amorphous SiO₂ with 4.1 OH groups/nm², Si atom (in Cl2HSi; bonded to H and 2 Cl, and to O of the surface) of the adsorbed product of the step O-H* + SiHCl3 → O-SiHCl2* + HCl, adsorbed at an areal density of 0.69/nm²; HSE06 ΔSCF on r2SCAN+rVV10 geometries (remark: not checked against measurements; one small patch, and a learned potential made the glass; the surface is metastable, as it has a lower form; the product may have lower forms); Si 2p3/2 core-level shift relative to Si bonded to H and 3 Cl in gas-phase SiHCl₃: -0.48 eV
hydroxyl-covered monoclinic HfO₂(1̄11) with OH densities of 2.3 nm⁻² (terminal) and 2.3 nm⁻² (bridging), Si atom (in Cl5Si2; bonded to 3 Cl and Si) of the adsorbed product of the step O-H* + Si2Cl6 → O-Si(SiCl3)Cl2* + HCl (SiCl3 = trichlorosilyl), adsorbed at an areal density of 0.76/nm²; HSE06 ΔSCF on r2SCAN+rVV10 geometries (remark: not checked against measurements; the product may have lower forms); Si 2p3/2 core-level shift with respect to Si bound to 3 Cl and another Si in gaseous Si₂Cl₆: -2.40 eV
Mo(110)-(2×1) with 0.5 ML of O in threefold hollow sites, Si atom (in SiH2; bonded to 2 H, and to 2 O of the surface) of reacted SiH2I2 (split into SiH2 (on O) and 2 × I (on Mo)), adsorbed at an areal density of 0.89/nm²; r2SCAN ΔSCF on r2SCAN+rVV10 geometries (remark: not checked against measurements; other products may be lower); Si 2p3/2 core-level shift (CLS) referenced to Si with 2 H and 2 I neighbors in the free SiH₂I₂ molecule, with the adsorbate-free substrate's work function added: -1.04 eV; initial-state contribution to the Si 2p3/2 core-level shift relative to Si bonded to 2 H and 2 I in gas-phase SiH₂I₂, after adding the work function of the adsorbate-free surface: 0.53 eV; final-state (screening) part of the Si 2p3/2 shift (relative to Si bonded to 2 H and 2 I in gaseous SiH2I2, after adding the adsorbate-free surface's work function): -1.57 eV
bare Si(100) in the p(2×2) buckled-dimer reconstruction, Si atom (in CH3Cl2Si; bonded to C and 2 Cl, and to Si of the surface) of reacted SiMeCl3 (split into CH3Cl2Si (on Si) and Cl (on Si)), adsorbed at an areal density of 0.85/nm²; r2SCAN ΔSCF on r2SCAN+rVV10 geometries (remark: not checked against measurements; other products may be lower); core-level Si 2p3/2 binding-energy shift (relative to Si bonded to C and 3 Cl in gaseous SiMeCl3): -2.51 eV; initial-state part of the Si 2p3/2 shift (relative to Si bonded to C and 3 Cl in gaseous SiMeCl3): -0.45 eV; final-state (screening) part of the Si 2p3/2 shift (relative to Si bonded to C and 3 Cl in gaseous SiMeCl3): -2.06 eV
bare Ir(111), Si atom (bonded to 2 H and 2 I) of intact adsorbed SiH2I2, coverage 0.98 per nm²; PBEsol ΔSCF on r2SCAN+rVV10 geometries (remark: not checked against measurements; at best metastable, as a reacted form is lower); Si 2p3/2 core-level shift (CLS) referenced to Si with 2 H and 2 I neighbors in the free SiH₂I₂ molecule, with the adsorbate-free substrate's work function added: -1.42 eV
Ru(0001), with a quarter layer of O in hcp hollows (2×2), Si atom (in C3H9Si; bonded to 3 C, and to O of the surface) of reacted SiMe3Cl (split into C3H9Si (on O) and Cl (on Ru)), coverage 0.99 per nm²; PBEsol ΔSCF on r2SCAN+rVV10 geometries (remark: not checked against measurements; other products may be lower); Si 2p3/2 core-level shift (CLS) referenced to Si with 3 C and one Cl as neighbors in the free chlorotrimethylsilane molecule, with the adsorbate-free substrate's work function added: -1.21 eV
bare Cu(100) slab, Si atom (in C3H9Si; bonded to 3 C, and to 2 Cu of the surface) of the adsorbed product of the step SiMe3(NMe2) → SiMe3* + NMe2*, adsorbed at an areal density of 0.99/nm²; r2SCAN ΔSCF on r2SCAN+rVV10 geometries (remark: not checked against measurements; the product may have lower forms); core-level Si 2p3/2 binding-energy shift (relative to Si bonded to N and 3 C in gaseous SiMe3(NMe2), after adding the adsorbate-free surface's work function): -1.67 eV; initial-state part of the Si 2p3/2 shift (relative to Si bonded to N and 3 C in gaseous SiMe3(NMe2), after adding the adsorbate-free surface's work function): 1.13 eV; final-state (screening) part of the Si 2p3/2 shift (relative to Si bonded to N and 3 C in gaseous SiMe3(NMe2), after adding the adsorbate-free surface's work function): -2.80 eV
am-Al₂O₃ with a surface F concentration of 7.2 at./nm², Si atom (bonded to 3 H and N) of intact adsorbed SiH3(NiPr2), adsorbed at an areal density of 0.90/nm²; HSE06 ΔSCF on r2SCAN+rVV10 geometries (remark: not checked against measurements; one small patch, and a learned potential made the glass; the surface is metastable, as it has a lower form; a bond of the surface opens); chemical shift of the silicon 2p3/2 binding energy relative to silicon bound to 3 H and N in SiH₃(NiPr₂) vapour: 1.42 eV
amorphous InGaZnO4 with 6.9 OH per nm², Si atom (bonded to H and 3 N, and to O of the surface) of intact adsorbed SiH(NMe2)3, coverage 0.86 per nm²; HSE06 ΔSCF on r2SCAN+rVV10 geometries (remark: not checked against measurements; one small patch, and a learned potential made the glass; the surface is metastable, as it has a lower form; at best metastable, as a reacted form is lower); core-level Si 2p3/2 binding-energy shift (relative to Si bonded to H and 3 N in gaseous SiH(NMe2)3): -0.02 eV
bare TiN(100), Si atom (bonded to 3 H and N, and to N of the surface) of intact adsorbed SiH3(NiPr2), coverage 0.86 per nm²; RPBE ΔSCF on r2SCAN+rVV10 geometries (remark: not checked against measurements); vacuum-referenced Si 2p3/2 BE shift (adsorbate-free substrate's work function added) from the gas-phase SiH₃(NiPr₂) value for Si with bonds to 3 H and N: -2.18 eV
β-Si3N4(0001) with 6.0 NH2 and 6.0 NH per nm², Si atom (in ClH3NSi; bonded to H, N and Cl, and to N of the surface) of the adsorbed product of the step N-SiHCl2* + NH3 → N-SiHCl(NH2)* + HCl (earlier: SiHCl3 binds at N-H and loses Cl as HCl), coverage 0.67 per nm²; r2SCAN ΔSCF on r2SCAN+rVV10 geometries (remark: not checked against measurements; the product may have lower forms); Si 2p3/2 core-level shift relative to Si bonded to H and 3 Cl in gas-phase SiHCl₃: -3.44 eV; initial-state part of the Si 2p3/2 shift (relative to Si bonded to H and 3 Cl in gaseous SiHCl3): -2.50 eV; final-state (screening) part of the Si 2p3/2 shift (relative to Si bonded to H and 3 Cl in gaseous SiHCl3): -0.94 eV
clean RuAl(110) surface, Si atom (bonded to 4 I, and to Al of the surface) of intact adsorbed SiI4, adsorbed at an areal density of 1.00/nm²; RPBE ΔSCF on r2SCAN+rVV10 geometries (remark: not checked against measurements; at best metastable, as a reacted form is lower); E_B(Si 2p3/2) + Φ(adsorbate-free surface) − E_B(Si 2p3/2 of Si bonded to 4 I in gas-phase SiI₄): -3.53 eV
clean NiAl(110) surface, Si atom (in SiH3; bonded to 3 H, and to 2 Ni of the surface) of reacted SiH3Cl (split into SiH3 (on Ni) and Cl (on Al and Ni)), adsorbed at an areal density of 1.08/nm²; PBEsol ΔSCF on r2SCAN+rVV10 geometries (remark: not checked against measurements; other products may be lower); vacuum-referenced Si 2p3/2 BE shift (adsorbate-free substrate's work function added) from the gas-phase SiH₃Cl value for Si with bonds to 3 H and Cl: -3.45 eV